An O atom (bonded to 3 In; 3.81 Å from the defect) at an O vacancy (charge 0; the missing O was bonded to 2 In and 1 Ga; nearest metals Ga at 1.7 Å, In at 1.9 Å, In at 2.7 Å, In at 3.5 Å and In at 3.6 Å) in amorphous InGaZnO4 was studied in r2SCAN (remark: such values missed their lab check; a learned potential made the glass), where its quadrupole coupling C_Q of ¹⁷O equals 4.54 MHz and its field-gradient asymmetry η equals 0.60.